Calculated properties

Pca2₁ ZrO₂ with Al on 3.12% and V on 3.12% of the cation sites, fully relaxed (zero stress), one Zr₃₀AlVO₆₄ SQS realization, single ferroelectric domain, Voigt axes 1 ∥ long lattice vector and 3 ∥ P counted from fluorite by r2SCAN+rVV10 → frozen-ion piezoelectric constant e33 0.62 C/m2, e33 (internal-strain contribution) -2.47 C/m2, elastic constant C33 without internal-strain relaxation 432 GPa